{"formula": "PdCoGaAl", "sg": "No. 99", "case": "at a pressure of 4 GPa", "xc": "PBEsol", "a [Å]": 2.858, "lattice parameter c [Å]": 6.130, "theoretical density [g/cm³]": 8.688, "mean NN distance [Å]": 2.489, "shortest Ga–neighbor distance in the first coordination shell [Å]": 2.446, "longest Ga–X distance (X = first-shell neighbor) [Å]": 2.858}
{"formula": "trigonal BaSi₂", "sg": "No. 164", "xc": "r²SCAN", "density of states within about 0.2 eV of the Fermi energy [states/eV per atom]": 0.337}
{"formula": "LiInSeTe", "sg": "No. 24", "case": "+0.75% isotropic strain within the (001) plane", "xc": "HSE06@PBE", "calculated Eg (direct) [eV]": 2.134}
{"formula": "delta-VN", "xc": "LDA+SOC", "density of states within about 0.2 eV of the Fermi energy [states/eV per atom]": 0.838}
{"formula": "ordered Sc₀.₅Al₀.₅N", "sg": "No. 12", "xc": "r2SCAN+rVV10", "remark": "doubtful: it includes the strain energy of another functional's geometry", "E_f [eV/atom]": -1.77}
{"formula": "CsCl-type TiCu", "case": "P4/mmm before relaxation", "xc": "PBEsol", "calculated E_gap [eV]": 0.00}
{"formula": "InGa3N4", "sg": "Cm", "case": "+1.5% biaxial strain in the (100) plane", "xc": "PBEsol", "a [Å]": 12.03, "unit cell dimension b [Å]": 3.315, "lattice parameter c [Å]": 5.764, "theoretical density [g/cm³]": 6.243, "mean NN distance [Å]": 1.978, "shortest Ga–neighbor distance in the first coordination shell [Å]": 1.932}
{"formula": "CuAu-ordered GaAlAs2", "sg": "P-4m2", "case": "-2% biaxial strain in the (001) plane", "xc": "GFN1-xTB (tight binding)", "elastic strain energy [meV per atom]": 4.991, "average in-plane stress (σxx + σyy)/2 (tensile > 0) [GPa]": -1.804}